Q: What does HSE06 hybrid DFT give for a nearest-neighbor Ca_Y–Zr_Y pair in cubic Y₂O₃ (space group Ia3̄, no. 206) (charge +1, spin 1/2, on the Y site with 6 O at a mean 2.28 Å and the Y site with 6 O at a mean 2.28 Å, about C1 symmetry, nucleus: O with 4 Y at 2.22 to 2.37 Å, 2.98 Å from the atom with the most spin)?
A: The isotropic ¹⁷O HFCC is -7.08 MHz, the ¹⁷O anisotropic HFCC A_aniso (A∥ = A_iso + 2A_aniso) is -7.49 MHz, the ¹⁷O quadrupolar coupling constant CQ is 1.04 MHz, the quadrupolar asymmetry parameter ηQ is 0.51, the N↑ − N↓ in the atom's Voronoi cell is 0.042 electrons and the PAW-sphere s spin population of the atom is 0.001 electrons.

Q: What does r2SCAN+rVV10 give for Co_6 cluster on the bare buckled-dimer Si(100) surface in its p(2×2) cell (lowest form found, unreacted with the surface) (remark: this method missed its lab check; an atom lies within the surface; the intact adatom is only metastable; a larger cell may hold a lower, longer shape; rests on an intact structure that is metastable against reacting with the surface; its magnetic state differs between methods)?
A: The cluster binding energy per atom vs. separated adatoms on the surface (positive = bound) is 0.51 eV and the adatom detachment energy (one atom, final state an isolated adatom) is 0.78 eV.

Task: estimate the r2SCAN meta-GGA result for an O atom (bonded to 1 In, 1 Ga and 2 Zn at 1.87 to 2.30 Å) in amorphous InGaZnO_x (In/Ga/Zn molar ratio 1/1/2) (defect-free, quenched sample 7) (remark: such values missed their lab check; a learned potential made the glass).
Answer: C_Q(¹⁷O) -3.17 MHz and ηQ 0.73

Q: What does PBE0-D3(BJ)/SMD//B3LYP-D4 give for the silicon nitride wet-etch step in which H2O cleaves the Si-N bond of the model cluster Si(OH)₃-NHSiH₃ in aqueous solution (1 further explicit water, in pure water, associative path) (remark: this method missed its lab check; in ωB97M-V/SMD it lies below a neighboring minimum, so is no barrier from that side)?
A: The ΔG‡(TS2) with respect to the separated reactants for Si–N bond scission at 25 °C is 31.0 kJ/mol.